Simulation summary

Task: estimate the r2SCAN molecular dynamics result for the recoil ejection of O from the surface of surface-chlorinated monoclinic HfO2(-111), Cl coverage 2.3 terminal + 6.9 bridging per nm² (kick 50° from the outward normal at a random open azimuth to the O atom, which has 3 O-Hf bonds to the surface and lies 2.20 Å below the highest atom, 1.31 nm² cell at 0 K, one trajectory after a recoil of 14.02 eV) (remark: may be off, as the trajectory didn't conserve energy well).
Answer: sphere-integrated magnetic moment on the O after 91.66 fs 0.00 Bohr magnetons, sphere-integrated magnetic moment on the O after 111.91 fs 1.44 Bohr magnetons, sphere-integrated magnetic moment on the O after 131.94 fs 1.56 Bohr magnetons and sphere-integrated magnetic moment on the O after 152.13 fs 1.55 Bohr magnetons